Simulation summary

## Y2HfNbSi2 [P-4m2]
HSE06 results
electronic density of states near the Fermi level (within about 0.2 eV): 0.499 states/eV per atom

## VAu [Pmma, orthorhombic], lattice parameters set to VPt values
LDA results
electronic density of states near the Fermi level (within about 0.2 eV): 0.987 states/eV per atom
average vF: 2.778 10⁵ m/s

## manganese metal [R-3m, rhombohedral], ε_biax = -1% in the (0001) plane
r2SCAN results
electronic density of states near the Fermi level (within about 0.2 eV): 1.284 states/eV per atom
average vF: 3.028 10⁵ m/s
strain energy: 4.260 meV atom⁻¹
mean biaxial stress (tension positive): -6.809 GPa

## B20 nickel monosilicide [P2_13, cubic], +2.4% strain along the [111] axis, no transverse cell relaxation
r2SCAN results
electronic density of states near the Fermi level (within about 0.2 eV): 0.320 states/eV per atom
strain energy: 5.910 meV atom⁻¹
tension-positive uniaxial stress: 6.739 GPa